We ran PBEsol on HSE06 geometries on C on Si's site next to In on Si's site in diamond cubic Si (Fd-3m) (charge 0, spin 1/2, about Cs symmetry, nucleus: Si with 4 Si at 2.34 to 2.36 Å, 2.34 Å from the atom with the most spin, mean of 2 alike) (remark: the cell is far too small for this state; the isotropic part lacks core polarization) and found that its ²⁹Si isotropic hyperfine coupling constant is -2.41 MHz and its axial spin-dipolar term b of the ²⁹Si A-tensor (A∥ = a_iso + 2b) is -2.83 MHz.
We ran hybrid DFT (HSE06) on Si_i in β-silicon carbide (3C polytype, charge +3, spin 1/2, about C3v symmetry, nucleus: Si with 4 C at 1.82 to 1.83 Å and 6 Si at 2.38 to 2.40 Å, part of the defect and with the most spin) (remark: the cell is far too small for this state; the isotropic part lacks core polarization) and found that its ²⁹Si isotropic hyperfine coupling constant is -2.57 MHz and its axial spin-dipolar term b of the ²⁹Si A-tensor (A∥ = a_iso + 2b) is -2.33 MHz.